DFT results

Ruddlesden-Popper strontium orthotitanate(001) surface in I4/mmm, d_slab = 6.3 Å; DFT-PBEsol; E_surf 0.73 J/m2
CaAuInGa in C2/m, (100) surface, 10.4 Å film; DFT-PBEsol; average distance from each atom to its closest neighbor 2.772 Å; distance between the top and bottom atomic planes of the slab 8.549 Å; smallest interatomic separation 2.621 Å
La₆As₂P₃S in C2/m; rMS-RPBEl; density of states N(E) averaged over approximately EF ± 0.4 eV 0.222 states/eV per atom
SrRhF₆ in R3̄m; DFT-HSE06; highest spin moment of any atom 0.779 μ_B
PbC₂N₂S₂ in C2/c, neutral v(N), 28-site supercell, all Δμ = 0 relative to the elemental phases; AM05 (remark: doubtful: it includes the strain energy of another functional's geometry); energy of formation 2.71 eV
CaLaZnIn(110) surface in F4̄3m, d_slab = 8.0 Å; DFT-HSE06 (remark: doubtful: it includes the strain energy of another functional's geometry); E_surf 0.78 J/m2
WMoGe₂Si₂ in Amm2, neutral v(Mo), 36-site supercell, all Δμ = 0 relative to the elemental phases; MACE-MPA-0 (machine-learned potential); energy of formation 2.33 eV
Mo3VS6Se2 in P-6m2, Cl substituting for S (site 2 of 3), 1 in 18; r2SCAN+rVV10 (remark: doubtful); substitution energy 1.08 eV
Sn₃Si₆C(010) surface in Imm2, d_slab = 3.9 Å; DFT-PBEsol; E_surf 0.81 J/m2
In₂AlPAs₂ in P3̄m1; DFT-r2SCAN; a 3.870 Å; c-axis length 9.549 Å; density ρ 5.865 g cm⁻³; average distance from each atom to its closest neighbor 2.687 Å; smallest interatomic separation 2.647 Å
MgVN₂ in R3̄m; mBEEF; magnetization M 0.25 μ_B/atom
Si₂Se in Cmcm, free-standing 2D crystal, thickness of 2 layers; r2SCAN+rVV10; electron affinity χ 4.68 eV
Co3PdNi2 in P3m1; DFT-HSE06; highest spin moment of any atom 2.185 μ_B
La₆Pd₉Au₃Si₂Sb₁₀ in P2, widely separated impurity pair; DFT-r2SCAN; density of states N(E) averaged over approximately EF ± 0.4 eV 0.344 states/eV per atom
ScPd₅Si in P4/mmm, neutral v(Pd) (12-fold site), 28-site supercell, all Δμ = 0 relative to the elemental phases; r2SCAN+SOC (remark: doubtful: it includes the strain energy of another functional's geometry); energy of formation 1.99 eV
Pd₅Ag₂CuAuSn₃ in Cm; PET-MAD-S 1.6 (machine-learned potential); formation enthalpy -0.27 eV atom⁻¹